Calculated properties

formula; space group; theory; V/N [A^3/atom]
Cd2HgZnTe4; P-4m2; Stillinger-Weber (force field); 32.4